First-principles data

We ran r2SCAN+D4 on H3IO2 in P-1 and found that its phonon frequency with the largest IR intensity is 2765 1/cm, its IR intensity of the strongest mode is 3980 km/mol per formula unit, its volume-normalised total infrared band strength is 91.63 km/mol per Å³ and its maximum phonon frequency ω_max at the Gamma point (no NAC) is 3697 1/cm.